DFT results

alpha-GaN, (Ca_Ga–Fe_Ga) defect complex, q = +1, S = 5/2, approximate Cs symmetry
functional: PBEsol on HSE06 geometries
remark: the ground state is unsure; not a gapped ground state in this method
total spin population on the Ca atoms: 0.04 electrons
total spin population on the Fe atoms: 3.12 electrons
total spin population on the Ga atoms: 0.17 electrons
total spin population on the N atoms: 1.68 electrons